Formula & System & Theory & Remark & E$_{B}$(Zr 3d5/2) (adsorbate-free surface E$_{vac}$ = 0, calibrated to one experimental line) [eV] \\
\hline
bare monoclinic ZrO2(-111) & surface Zr atom (bonded to 6 O, and to F of the adsorbate; 0.9 Å below the adsorbate-free surface's top heavy atom; one of 2 alike) beside intact adsorbed octafluorocyclobutane, coverage 0.75 per nm² & HSE06 ΔSCF on r2SCAN+rVV10 geometries & its lab check passed, but had no case like this; its calibration, in a metal, may not carry over; less sure for a transition metal in a compound & 186.73 \\
Ta$_{2}$O$_{5}$ (amorphous, 4.7 surface OH per nm²) & Zr atom (in C4H14N2OZr; bonded to O and 2 N, and to 3 O of the surface) of the adsorbed product of the step O-Zr(NMe2)3* + H2O → O-Zr(NMe2)2(OH)* + HNMe2 (earlier: Zr(NMe2)4 binds at O-H and loses NMe2 as HNMe2), coverage 0.79 per nm² & HSE06 ΔSCF on r2SCAN+rVV10 geometries & its lab check passed, but had no case like this; one small patch, and a learned potential made the glass; the surface is metastable, as it has a lower form; one NMe2 had taken a further hydrogen beforehand, which the equation doesn't show; its calibration, in a metal, may not carry over; the product may have lower forms; less sure for a transition metal in a compound & 186.53 \\